Computed values

## tetragonal ordered BaS0.5Se0.5 (P4/mmm, #123)
optB88-vdW results
mean atomic volume: 35 A^3/atom

## monoclinic Ba2SrPbS4 (P2/m, #10)
HSE results
calculated smallest valence-to-conduction band gap at the same k-point: 3.194 eV